Calculated properties

free pair of neutral magnesium and cesium atoms, lowest electronic state found, spin-unrestricted | scalar-relativistic r²SCAN | expectation value of the total spin-squared operator S² at r = 1.8 Å: 0.79 | expectation value of the total spin-squared operator S² at r = 2 Å: 0.79 | expectation value of the total spin-squared operator S² at r = 2.2 Å: 0.79 | expectation value of the total spin-squared operator S² at r = 2.4 Å: 0.79 | expectation value of the total spin-squared operator S² at r = 2.6 Å: 0.78 | expectation value of the total spin-squared operator S² at r = 2.8 Å: 0.78
free pair of neutral lithium and boron atoms, lowest electronic state found, spin-unrestricted | scalar-relativistic r²SCAN | expectation value of the total spin-squared operator S² at r = 1.2 Å: 2.07 | expectation value of the total spin-squared operator S² at r = 1.3 Å: 2.05 | expectation value of the total spin-squared operator S² at r = 1.4 Å: 2.02 | expectation value of the total spin-squared operator S² at r = 1.5 Å: 2.01 | expectation value of the total spin-squared operator S² at r = 1.6 Å: 2.01 | expectation value of the total spin-squared operator S² at r = 1.8 Å: 2.01
an isolated pair of neutral Al and Rh atoms, lowest electronic state found, spin-unrestricted | scalar-relativistic r²SCAN | expectation value of the total spin-squared operator S² at r = 0.2 Å: 2.04 | expectation value of the total spin-squared operator S² at r = 0.25 Å: 2.03 | expectation value of the total spin-squared operator S² at r = 0.3 Å: 2.02 | expectation value of the total spin-squared operator S² at r = 0.35 Å: 2.03 | expectation value of the total spin-squared operator S² at r = 0.4 Å: 2.01 | expectation value of the total spin-squared operator S² at r = 0.45 Å: 2.01
pair of neutral Pd atoms in vacuum, lowest electronic state found, spin-unrestricted | scalar-relativistic r²SCAN | expectation value of the total spin-squared operator S² at r = 2.4 Å: 2.00
free pair of neutral aluminum and chromium atoms, lowest electronic state found, spin-unrestricted | scalar-relativistic r²SCAN | expectation value of the total spin-squared operator S² at r = 1 Å: 3.79 | expectation value of the total spin-squared operator S² at r = 1.1 Å: 3.79 | expectation value of the total spin-squared operator S² at r = 1.2 Å: 3.81 | expectation value of the total spin-squared operator S² at r = 1.3 Å: 3.87 | expectation value of the total spin-squared operator S² at r = 1.4 Å: 3.99 | expectation value of the total spin-squared operator S² at r = 1.5 Å: 4.12
free pair of neutral osmium and platinum atoms, lowest electronic state found, spin-unrestricted | scalar-relativistic r²SCAN | expectation value of the total spin-squared operator S² at r = 0.45 Å: 0.00 | expectation value of the total spin-squared operator S² at r = 0.5 Å: 2.00 | expectation value of the total spin-squared operator S² at r = 0.6 Å: 2.01 | expectation value of the total spin-squared operator S² at r = 0.7 Å: 6.01 | expectation value of the total spin-squared operator S² at r = 0.8 Å: 6.01 | expectation value of the total spin-squared operator S² at r = 0.9 Å: 6.01
an isolated pair of neutral Al and Cu atoms, lowest electronic state found, spin-unrestricted | scalar-relativistic r²SCAN | expectation value of the total spin-squared operator S² at r = 1.1 Å: 2.02 | expectation value of the total spin-squared operator S² at r = 1.2 Å: 2.02 | expectation value of the total spin-squared operator S² at r = 1.3 Å: 2.02 | expectation value of the total spin-squared operator S² at r = 1.4 Å: 2.02 | expectation value of the total spin-squared operator S² at r = 1.5 Å: 0.00 | expectation value of the total spin-squared operator S² at r = 1.6 Å: 0.00
free pair of neutral carbon and nickel atoms, lowest electronic state found, spin-unrestricted | scalar-relativistic r²SCAN | expectation value of the total spin-squared operator S² at r = 0.35 Å: 2.04 | expectation value of the total spin-squared operator S² at r = 0.4 Å: 2.03 | expectation value of the total spin-squared operator S² at r = 0.45 Å: 2.03 | expectation value of the total spin-squared operator S² at r = 0.5 Å: 2.26 | expectation value of the total spin-squared operator S² at r = 0.6 Å: 2.00 | expectation value of the total spin-squared operator S² at r = 0.7 Å: 2.00
free pair of neutral hydrogen and helium atoms, lowest electronic state found, spin-unrestricted | scalar-relativistic r²SCAN | expectation value of the total spin-squared operator S² at r = 0.25 Å: 0.75 | expectation value of the total spin-squared operator S² at r = 0.3 Å: 0.75 | expectation value of the total spin-squared operator S² at r = 0.35 Å: 0.75 | expectation value of the total spin-squared operator S² at r = 0.4 Å: 0.75 | expectation value of the total spin-squared operator S² at r = 0.45 Å: 0.75 | expectation value of the total spin-squared operator S² at r = 0.5 Å: 0.75
free pair of neutral oxygen and gold atoms, lowest electronic state found, spin-unrestricted | scalar-relativistic r²SCAN | expectation value of the total spin-squared operator S² at r = 0.5 Å: 0.76 | expectation value of the total spin-squared operator S² at r = 0.6 Å: 0.76 | expectation value of the total spin-squared operator S² at r = 0.7 Å: 0.76 | expectation value of the total spin-squared operator S² at r = 0.8 Å: 0.75 | expectation value of the total spin-squared operator S² at r = 0.9 Å: 0.75 | expectation value of the total spin-squared operator S² at r = 1 Å: 0.75
free pair of neutral rubidium and tungsten atoms, lowest electronic state found, spin-unrestricted | scalar-relativistic r²SCAN | expectation value of the total spin-squared operator S² at r = 0.35 Å: 3.76 | expectation value of the total spin-squared operator S² at r = 0.4 Å: 0.76 | expectation value of the total spin-squared operator S² at r = 0.45 Å: 0.77 | expectation value of the total spin-squared operator S² at r = 0.5 Å: 0.78 | expectation value of the total spin-squared operator S² at r = 0.6 Å: 0.76 | expectation value of the total spin-squared operator S² at r = 0.7 Å: 0.76
free pair of neutral iridium and lead atoms, lowest electronic state found, spin-unrestricted | scalar-relativistic r²SCAN | expectation value of the total spin-squared operator S² at r = 0.45 Å: 1.75 | expectation value of the total spin-squared operator S² at r = 0.5 Å: 0.75 | expectation value of the total spin-squared operator S² at r = 0.6 Å: 0.76 | expectation value of the total spin-squared operator S² at r = 0.7 Å: 0.76 | expectation value of the total spin-squared operator S² at r = 0.8 Å: 0.76 | expectation value of the total spin-squared operator S² at r = 0.9 Å: 0.76
an isolated pair of neutral K atoms, lowest electronic state found, spin-unrestricted | scalar-relativistic r²SCAN | expectation value of the total spin-squared operator S² at r = 3 Å: 0.00 | expectation value of the total spin-squared operator S² at r = 3.25 Å: 0.00
free pair of neutral zinc and strontium atoms, lowest electronic state found, spin-unrestricted | scalar-relativistic r²SCAN | expectation value of the total spin-squared operator S² at r = 2 Å: 2.01 | expectation value of the total spin-squared operator S² at r = 2.2 Å: 2.01 | expectation value of the total spin-squared operator S² at r = 2.4 Å: 2.01 | expectation value of the total spin-squared operator S² at r = 2.6 Å: 2.01 | expectation value of the total spin-squared operator S² at r = 2.8 Å: 0.00 | expectation value of the total spin-squared operator S² at r = 3 Å: 0.00
free pair of neutral iron and krypton atoms, lowest electronic state found, spin-unrestricted | scalar-relativistic r²SCAN | expectation value of the total spin-squared operator S² at r = 0.6 Å: 0.00 | expectation value of the total spin-squared operator S² at r = 0.7 Å: 0.00 | expectation value of the total spin-squared operator S² at r = 0.8 Å: 0.00 | expectation value of the total spin-squared operator S² at r = 0.9 Å: 0.00 | expectation value of the total spin-squared operator S² at r = 1 Å: 2.01 | expectation value of the total spin-squared operator S² at r = 1.1 Å: 2.01
free pair of neutral silicon and bromine atoms, lowest electronic state found, spin-unrestricted | scalar-relativistic r²SCAN | expectation value of the total spin-squared operator S² at r = 0.5 Å: 3.76 | expectation value of the total spin-squared operator S² at r = 0.6 Å: 3.76 | expectation value of the total spin-squared operator S² at r = 0.7 Å: 0.75 | expectation value of the total spin-squared operator S² at r = 0.8 Å: 0.81 | expectation value of the total spin-squared operator S² at r = 0.9 Å: 0.78 | expectation value of the total spin-squared operator S² at r = 1 Å: 0.77
an isolated pair of neutral Ca and Ba atoms, lowest electronic state found, spin-unrestricted | scalar-relativistic r²SCAN | expectation value of the total spin-squared operator S² at r = 0.7 Å: 2.01 | expectation value of the total spin-squared operator S² at r = 0.8 Å: 2.00 | expectation value of the total spin-squared operator S² at r = 0.9 Å: 2.00 | expectation value of the total spin-squared operator S² at r = 1 Å: 6.01 | expectation value of the total spin-squared operator S² at r = 1.1 Å: 6.02 | expectation value of the total spin-squared operator S² at r = 1.2 Å: 6.05
free pair of neutral sodium and titanium atoms, lowest electronic state found, spin-unrestricted | scalar-relativistic r²SCAN | expectation value of the total spin-squared operator S² at r = 1.5 Å: 3.82 | expectation value of the total spin-squared operator S² at r = 1.6 Å: 3.82 | expectation value of the total spin-squared operator S² at r = 1.8 Å: 3.83 | expectation value of the total spin-squared operator S² at r = 2 Å: 3.83 | expectation value of the total spin-squared operator S² at r = 2.2 Å: 3.84 | expectation value of the total spin-squared operator S² at r = 2.4 Å: 3.88
free pair of neutral lithium and gallium atoms, lowest electronic state found, spin-unrestricted | scalar-relativistic r²SCAN | expectation value of the total spin-squared operator S² at r = 1.3 Å: 2.02 | expectation value of the total spin-squared operator S² at r = 1.4 Å: 2.02 | expectation value of the total spin-squared operator S² at r = 1.5 Å: 2.02 | expectation value of the total spin-squared operator S² at r = 1.6 Å: 2.01 | expectation value of the total spin-squared operator S² at r = 1.8 Å: 2.01 | expectation value of the total spin-squared operator S² at r = 2 Å: 2.01
free pair of neutral tin and lanthanum atoms, lowest electronic state found, spin-unrestricted | scalar-relativistic r²SCAN | expectation value of the total spin-squared operator S² at r = 0.8 Å: 3.76 | expectation value of the total spin-squared operator S² at r = 0.9 Å: 8.76 | expectation value of the total spin-squared operator S² at r = 1 Å: 0.75 | expectation value of the total spin-squared operator S² at r = 1.1 Å: 0.76 | expectation value of the total spin-squared operator S² at r = 1.2 Å: 0.76 | expectation value of the total spin-squared operator S² at r = 1.3 Å: 0.76
free pair of neutral silicon and phosphorus atoms, lowest electronic state found, spin-unrestricted | scalar-relativistic r²SCAN | expectation value of the total spin-squared operator S² at r = 0.125 Å: 0.75 | expectation value of the total spin-squared operator S² at r = 0.15 Å: 0.75 | expectation value of the total spin-squared operator S² at r = 0.2 Å: 0.75 | expectation value of the total spin-squared operator S² at r = 0.25 Å: 0.75 | expectation value of the total spin-squared operator S² at r = 0.3 Å: 1.36 | expectation value of the total spin-squared operator S² at r = 0.35 Å: 3.76
free pair of neutral rhodium and silver atoms, lowest electronic state found, spin-unrestricted | scalar-relativistic r²SCAN | expectation value of the total spin-squared operator S² at r = 0.35 Å: 6.03 | expectation value of the total spin-squared operator S² at r = 0.4 Å: 6.04 | expectation value of the total spin-squared operator S² at r = 0.45 Å: 12.03 | expectation value of the total spin-squared operator S² at r = 0.5 Å: 6.04 | expectation value of the total spin-squared operator S² at r = 0.6 Å: 0.29 | expectation value of the total spin-squared operator S² at r = 0.7 Å: 0.00
an isolated pair of neutral Rb and Xe atoms, lowest electronic state found, spin-unrestricted | scalar-relativistic r²SCAN | expectation value of the total spin-squared operator S² at r = 3.5 Å: 0.75 | expectation value of the total spin-squared operator S² at r = 3.75 Å: 0.75 | expectation value of the total spin-squared operator S² at r = 4 Å: 0.75
free pair of neutral zinc and tungsten atoms, lowest electronic state found, spin-unrestricted | scalar-relativistic r²SCAN | expectation value of the total spin-squared operator S² at r = 0.35 Å: 0.00 | expectation value of the total spin-squared operator S² at r = 0.4 Å: 0.00 | expectation value of the total spin-squared operator S² at r = 0.45 Å: 0.00 | expectation value of the total spin-squared operator S² at r = 0.5 Å: 0.00 | expectation value of the total spin-squared operator S² at r = 0.6 Å: 2.05 | expectation value of the total spin-squared operator S² at r = 0.7 Å: 2.02
an isolated pair of neutral Ca and Sr atoms, lowest electronic state found, spin-unrestricted | scalar-relativistic r²SCAN | expectation value of the total spin-squared operator S² at r = 0.6 Å: 0.00 | expectation value of the total spin-squared operator S² at r = 0.7 Å: 2.00 | expectation value of the total spin-squared operator S² at r = 0.8 Å: 2.01 | expectation value of the total spin-squared operator S² at r = 0.9 Å: 6.01 | expectation value of the total spin-squared operator S² at r = 1 Å: 6.02 | expectation value of the total spin-squared operator S² at r = 1.1 Å: 6.01
an isolated pair of neutral Ca and Lu atoms, lowest electronic state found, spin-unrestricted | scalar-relativistic r²SCAN | expectation value of the total spin-squared operator S² at r = 0.7 Å: 3.76 | expectation value of the total spin-squared operator S² at r = 0.8 Å: 0.76 | expectation value of the total spin-squared operator S² at r = 0.9 Å: 0.76 | expectation value of the total spin-squared operator S² at r = 1 Å: 0.75 | expectation value of the total spin-squared operator S² at r = 1.1 Å: 0.75 | expectation value of the total spin-squared operator S² at r = 1.2 Å: 3.76
free pair of neutral sodium and sulfur atoms, lowest electronic state found, spin-unrestricted | scalar-relativistic r²SCAN | expectation value of the total spin-squared operator S² at r = 0.9 Å: 0.76 | expectation value of the total spin-squared operator S² at r = 1 Å: 0.76 | expectation value of the total spin-squared operator S² at r = 1.1 Å: 0.76 | expectation value of the total spin-squared operator S² at r = 1.2 Å: 0.76 | expectation value of the total spin-squared operator S² at r = 1.3 Å: 0.76 | expectation value of the total spin-squared operator S² at r = 1.4 Å: 0.75
free pair of neutral phosphorus and barium atoms, lowest electronic state found, spin-unrestricted | scalar-relativistic r²SCAN | expectation value of the total spin-squared operator S² at r = 0.6 Å: 0.76 | expectation value of the total spin-squared operator S² at r = 0.7 Å: 3.76 | expectation value of the total spin-squared operator S² at r = 0.8 Å: 3.76 | expectation value of the total spin-squared operator S² at r = 0.9 Å: 3.76 | expectation value of the total spin-squared operator S² at r = 1 Å: 3.76 | expectation value of the total spin-squared operator S² at r = 1.1 Å: 0.75
free pair of neutral bromine and osmium atoms, lowest electronic state found, spin-unrestricted | scalar-relativistic r²SCAN | expectation value of the total spin-squared operator S² at r = 0.8 Å: 0.75 | expectation value of the total spin-squared operator S² at r = 0.9 Å: 0.75 | expectation value of the total spin-squared operator S² at r = 1 Å: 3.76 | expectation value of the total spin-squared operator S² at r = 1.1 Å: 0.76 | expectation value of the total spin-squared operator S² at r = 1.2 Å: 0.76 | expectation value of the total spin-squared operator S² at r = 1.3 Å: 0.76
free pair of neutral lithium and rhenium atoms, lowest electronic state found, spin-unrestricted | scalar-relativistic r²SCAN | expectation value of the total spin-squared operator S² at r = 0.4 Å: 1.00 | expectation value of the total spin-squared operator S² at r = 0.45 Å: 1.00 | expectation value of the total spin-squared operator S² at r = 0.5 Å: 2.01 | expectation value of the total spin-squared operator S² at r = 0.6 Å: 2.02 | expectation value of the total spin-squared operator S² at r = 0.7 Å: 1.00 | expectation value of the total spin-squared operator S² at r = 0.8 Å: 1.00
free pair of neutral carbon and xenon atoms, lowest electronic state found, spin-unrestricted | scalar-relativistic r²SCAN | expectation value of the total spin-squared operator S² at r = 1 Å: 2.01 | expectation value of the total spin-squared operator S² at r = 1.1 Å: 2.01 | expectation value of the total spin-squared operator S² at r = 1.2 Å: 2.01 | expectation value of the total spin-squared operator S² at r = 1.3 Å: 2.02 | expectation value of the total spin-squared operator S² at r = 1.4 Å: 2.02 | expectation value of the total spin-squared operator S² at r = 1.5 Å: 2.02
free pair of neutral silicon and lead atoms, lowest electronic state found, spin-unrestricted | scalar-relativistic r²SCAN | expectation value of the total spin-squared operator S² at r = 0.25 Å: 2.01 | expectation value of the total spin-squared operator S² at r = 0.3 Å: 0.00 | expectation value of the total spin-squared operator S² at r = 0.35 Å: 2.00 | expectation value of the total spin-squared operator S² at r = 0.4 Å: 2.00 | expectation value of the total spin-squared operator S² at r = 0.45 Å: 2.00 | expectation value of the total spin-squared operator S² at r = 0.5 Å: 2.00